{"formula": "monoclinic hafnium(IV) oxide", "sg": "No. 14", "case": "carbon-for-oxygen substitution neighboring an oxygen vacancy defect, on the O site with 3 Hf neighbours at a mean 2.08 Å and the O site with 3 Hf neighbours at a mean 2.08 Å, net spin 1 μB at charge +3 and 0 μB at charge +2, in a metastable form at charge +2", "xc": "DD-r2SCAN", "remark": "it has rearranged away from the named sites; one charge is never the lowest (negative U)", "mass-weighted displacement ΔQ between the charge states (+3/+2) [amu^½ Å]": 3.69, "largest displacement of an atom between the charge states (+3/+2) [Å]": 0.20}